First-principles data

r2SCAN gives substitutional W on the Si site at the 90° Shockley partial dislocation in Si (space group Fd-3m, no. 227) (Burgers vector 1/6⟨112⟩, line along ⟨110⟩, glide plane (111), core structure: glide set, with the single-period reconstruction, one defect per 15.4 Å of line) (remark: this method missed its lab check; the clean core has a lower form, which was corrected for) a binding energy to the dislocation (positive if they attract, charge 0) of 1.22 eV and a binding energy to the dislocation (positive if they attract, charge -1) of 1.57 eV.
dielectric-dependent r2SCAN hybrid on r2SCAN geometries gives Cd on In's site at the In core of the 30° Shockley partial in InP (space group F-43m) (Burgers vector 1/6⟨112⟩, line along ⟨110⟩, glide plane (111), core structure: glide set, with its core atoms paired along the line, one defect per 16.7 Å of line) (remark: the same calculation in r2SCAN missed its lab check in Si; includes the potential of a charged line, which depends on the cell) a binding energy to the dislocation (positive if they attract, Fermi level 65% of the way up the gap, charge +1 at the core and -1 in the bulk) of 0.59 eV.
r2SCAN predicts that Si_B at the B core of the 30° Shockley partial dislocation in BAs (space group F-43m, no. 216) (Burgers vector 1/6⟨112⟩, line along ⟨110⟩, glide plane (111), core structure: glide set, with its core atoms paired along the line, one defect per 13.5 Å of line) (remark: this method missed its lab check in Si; includes the potential of a charged line, which depends on the cell) has a binding energy to the dislocation (positive if they attract, Fermi level 0.11 eV above the valence band) of 0.97 eV and a binding energy to the dislocation (positive if they attract, Fermi level 0.7 eV above the valence band) of 0.97 eV.